We ran SevenNet-l3i5 (machine-learned potential) on 3R-GaAgO$_2$ (ε$_{biax}$ = +1.5% in the (0001) plane) and found that its E(ε) − E(0) is 4.196 meV per atom and its mean in-plane stress σ$_∥$ (positive = tensile) is 3.472 GPa.

When FeS$_2$I [C2/m] (ε$_{biax}$ = +3% in the (001) plane) is calculated with PBEsol (remark: doubtful), the E(ε) − E(0) is 16.95 meV per atom.

When V$_2$MnBaK$_2$O$_8$ [P$\bar{3}$m1] (ε$_{biax}$ = +2% in the (11$\bar{2}$0) plane) is calculated with MACE-MPA-0 (machine-learned potential), the E(ε) − E(0) is 3.979 meV per atom and the mean in-plane stress σ$_∥$ (positive = tensile) is 1.950 GPa.

We ran PBEsol on La3Ga5SnO14 [P321] (-2% biaxial strain in the (0001) plane) and found that its E(ε) − E(0) is 7.448 meV per atom and its mean in-plane stress σ$_∥$ (positive = tensile) is -4.406 GPa.

We ran Stillinger-Weber (force field) on ZnCdSSe [R3m] (+1.12% [1$\bar{1}$00]/[0001] shear strain) and found that its E(ε) − E(0) is 0.297 meV per atom and its shear component of the stress tensor is 0.363 GPa.

We ran GFN1-xTB (tight binding) on AlPd$_7$ [I4/mmm] (ε$_{biax}$ = +0.8% in the (001) plane) and found that its E(ε) − E(0) is 0.805 meV per atom and its mean in-plane stress σ$_∥$ (positive = tensile) is 0.544 GPa.

When SC16 GaAs (ε$_{biax}$ = +1.6% in the (001) plane) is calculated with r2SCANh, the E(ε) − E(0) is 4.967 meV per atom and the mean in-plane stress σ$_∥$ (positive = tensile) is 2.340 GPa.

We ran SevenNet-0 (machine-learned potential) on SrCu2O4 [I41/a] (+2.4% shear strain between [110] and [001]) and found that its E(ε) − E(0) is 0.847 meV per atom and its shear component of the stress tensor is 0.908 GPa.

When Ge$_3$Si$_3$N$_8$ [R3] (ε$_{biax}$ = +1.5% in the (0001) plane) is calculated with PET-MAD-S 1.6+D3(BJ) (machine-learned potential), the E(ε) − E(0) is 7.960 meV per atom and the mean in-plane stress σ$_∥$ (positive = tensile) is 8.131 GPa.

We ran MACE-MPA-0 (machine-learned potential) on CaAuGa [Pnma] (+3.6% shear strain between [001] and [100]) and found that its E(ε) − E(0) is 1.689 meV per atom and its shear component of the stress tensor is 0.690 GPa.

We ran MACE-MPA-0 (machine-learned potential) on antiperovskite SnCa$_3$O (under uniaxial strain of +0.75% in the [111] direction) and found that its E(ε) − E(0) is 0.498 meV per atom and its uniaxial stress σ (positive in tension) is 0.915 GPa.

We ran MACE-MPA-0 (machine-learned potential) on Sn$_2$LaKO$_6$ [I$\bar{4}$2m] (ε$_{biax}$ = +1% in the (001) plane) and found that its E(ε) − E(0) is 2.015 meV per atom and its mean in-plane stress σ$_∥$ (positive = tensile) is 2.330 GPa.

We ran MEAM (force field) on VCo [Pm$\bar{3}$m] (uniaxial [110] strain of +1%, laterally clamped) and found that its E(ε) − E(0) is 1.017 meV per atom and its uniaxial stress σ (positive in tension) is 2.847 GPa.

When Al$_8$GaInAs$_4$P$_6$ [Pm] (ε$_{biax}$ = -1.5% in the (001) plane) is calculated with PET-OMAD-S (machine-learned potential), the E(ε) − E(0) is 4.960 meV per atom and the mean in-plane stress σ$_∥$ (positive = tensile) is -2.492 GPa.

When CdZn5SSe5 [P3m1] (-1.6% uniaxial strain along [11-20]) is calculated with MACE-MPA-0 (machine-learned potential), the E(ε) − E(0) is 1.303 meV per atom and the uniaxial stress σ (positive in tension) is -1.086 GPa.

We ran r2SCAN+D3(BJ) on W$_2$S$_2$SeTe [P3m1] (ε$_{biax}$ = -2% in the (0001) plane) and found that its E(ε) − E(0) is 13.42 meV per atom and its mean in-plane stress σ$_∥$ (positive = tensile) is -5.436 GPa.

We ran PBEsol on CrSi [P2$_1$3] (ε$_{biax}$ = -1.5% in the (110) plane) and found that its E(ε) − E(0) is 7.850 meV per atom and its mean in-plane stress σ$_∥$ (positive = tensile) is -7.093 GPa.

When SnCdAsSb [Cc] (under uniaxial strain of -1% in the [001] direction) is calculated with MACE-MPA-0 (machine-learned potential), the E(ε) − E(0) is 0.324 meV per atom and the uniaxial stress σ (positive in tension) is -0.324 GPa.

We ran SevenNet-l3i5+D3(BJ) (machine-learned potential) on NbAs$_2$ [C2/m] (ε$_{biax}$ = -3% in the (100) plane) and found that its E(ε) − E(0) is 20.40 meV per atom and its mean in-plane stress σ$_∥$ (positive = tensile) is -6.190 GPa.

We ran MACE-MPA-0 (machine-learned potential) on In$_2$Au$_3$Ag$_3$ [C2] (+3% biaxial strain parallel to (001), zero out-of-plane strain) and found that its E(ε) − E(0) is 17.63 meV per atom and its mean in-plane stress σ$_∥$ (positive = tensile) is 4.517 GPa.

We ran EAM (force field) on TiPt2Al [P4/mmm] (-2% biaxial strain in the (001) plane) (remark: doubtful: it relaxed to a cell whose proportions differ from the given one's by over 8%) and found that its E(ε) − E(0) is 6.266 meV per atom and its mean in-plane stress σ$_∥$ (positive = tensile) is -3.249 GPa.

We ran EAM (force field) on Co$_7$W [Fm$\bar{3}$m] (ε$_{biax}$ = +2% in the (001) plane) and found that its E(ε) − E(0) is 1.093 meV per atom and its mean in-plane stress σ$_∥$ (positive = tensile) is 0.579 GPa.

We ran r2SCAN on PtHgF6 [R-3] (+0.8% uniaxial strain along [0001]) and found that its E(ε) − E(0) is 0.023 meV per atom and its uniaxial stress σ (positive in tension) is 0.205 GPa.

When anatase TiO2 [I41/amd] (-1% biaxial strain in the (001) plane) is calculated with GFN1-xTB (tight binding), the E(ε) − E(0) is 1.380 meV per atom and the mean in-plane stress σ$_∥$ (positive = tensile) is -2.167 GPa.